Computed values

Compound & Case & Method & Remark & Hf 4f7/2 core-level binding energy (CLBE, from the surface's pre-adsorption vacuum level, aligned to one measured peak) [eV] \\
\hline
bare monoclinic-phase HfO₂ (1̄11) substrate & surface Hf atom (bonded to 6 O, and to O of the adsorbate; 0.8 Å below the adsorbate-free surface's top heavy atom; one of 2 alike) beside reacted hexafluoroacetylacetone (enol) (split into C5HF6O2 (on Hf) and H (on O)), surface coverage 0.76 nm⁻² & PBEsol ΔSCF on r2SCAN+rVV10 geometries & its lab check passed, but had no case like this; its calibration, in a metal, may not carry over; other products may be lower; less sure for a transition metal in a compound & 21.10 \\